compound & symmetry & system & method & remark & result \\
\hline
monoclinic HfO2 & P2_1/c & Ti-for-Hf substitution (Ti_Hf), charge -2, spin 1, about C1 symmetry, nucleus: O with 3 Hf at 2.09 to 2.21 Å and 1 Ti at 2.26 Å, 2.26 Å from the atom with the most spin & r2SCAN on HSE06 geometries & - & ¹⁷O quadrupolar coupling constant C_Q 0.38 MHz; net spin within the atom's Voronoi cell 0.038 electrons \\
clean Cu(111) surface & - & C atom (bonded to H and 2 C, and to Cu of the surface) of intact adsorbed hexafluoroacetylacetone (enol), coverage = 1.14/nm2 & r2SCAN on r2SCAN+rVV10 geometries & - & ground-state QTAIM charge of C -0.09 e; atoms-in-molecules (AIM) charge on C with the core vacancy present and its charge counted -1.23 e; number of electrons gained by the adsorbate on core-hole formation from Bader analysis, which overestimates the charge transfer 0.72 \\
wurtzite GaN & P6_3mc & Cr-for-Ga substitution (Cr_Ga), spin magnetic moments of 3 and 4 μB in charge states 0 and -1, respectively & DFT (r2SCAN) & one charge would lose its carrier to a band; from an extrapolated curve; such barriers missed their lab check, and real ones can be far lower & classical barrier for hole capture at charge state -1 (configuration-coordinate diagram) 1.76 eV \\
lanthanum- and aluminum-doped Pca2_1 ZrO2 with the two dopants on 3.12% and 3.12% of the cation sites respectively and 1.56% of the O sites vacant for charge compensation & - & zero external stress, random alloy modelled by one Zr30LaAlO63 SQS & r2SCAN+rVV10 & - & average AIM (Bader) charge of La 2.12 e; average AIM (Bader) charge of Zr 2.68 e; average AIM (Bader) charge of Al 2.58 e; average AIM (Bader) charge of O -1.35 e \\
amorphous InGaZnO4 surface with an OH density of 6.9 nm⁻² & - & reaction O-H* + Ru(tmm)(CO)3 → O-Ru(CO)3(tmm·H)* (Ru(tmm)(CO)3 = tricarbonyl(trimethylenemethane)ruthenium) at a full inhibitor layer of (dimethylamino)trimethylsilane (bound by SiMe3(NMe2) + H* → SiC3H9* + C2H7N; 3.4 per nm²), supercell area of 1.16 nm² & rev-vdW-DF2//r2SCAN+rVV10 & not checked against measurements; a surface atom is drawn up, over an unknown barrier; from a constrained structure, not a true saddle; one patch of a glass that a learned potential made; the slab has a lower form & energy of the transition state with respect to the separated reactants 2.96 eV; transition-state energy relative to the adsorbed state 3.33 eV; increase in TS energy caused by the inhibitor, relative to the uninhibited surface, each at its best site 2.57 eV \\
Mo(110) with half a monolayer of O adsorbed at three-fold hollows in a (2×1) pattern & - & C atom (bonded to 2 N, and to Mo of the surface) of intact adsorbed 1,3-dimethylimidazol-2-ylidene, coverage = 0.89/nm2 & r2SCAN+rVV10 & - & d_C-N 1.37 Å; C–Mo bond length to the surface 2.30 Å; perpendicular height above the outermost heavy atom of the adsorbate-free substrate 1.3 Å \\
the transition state of the gas-phase reaction WCl5 + Si(OCH3)(OSiH3)3 → W(CH3O)Cl4 + SiCl(OSiH3)3 & - & doublet path; second reactant: a molecular model of a methoxy group; surface modeled: silica & ωB97X-D3(BJ) & - & imag. freq. (abs. value) 64 cm⁻¹; Hirshfeld group charge Q of the atoms originating from the first reactant 0.02 e; excess of spin-up over spin-down electrons on the first reactant's atoms 0.99 \\
Ir/TaC(100) (single adatom, bare surface) & - & - & r2SCAN+rVV10 & this method missed its lab check on metal adatoms & adsorption energy referenced to the isolated gas-phase atom (negative if bound) -5.673 eV \\